First-principles data

crystal, space group, case, theory, "shortest I–Sb separation, defect charge +1 [Å]", displacement of I from the lattice site in charge state +1 [Å], "shortest I–Sb separation, defect charge -1 [Å]", displacement of I from the lattice site in charge state -1 [Å]
orthorhombic Sb2Se3, Pnma, "I on Se's site, on the 4c site with 3 Sb neighbours at a mean 2.76 Å", DD-RSH-CAM, 3.09, 0.25, 3.10, 0.27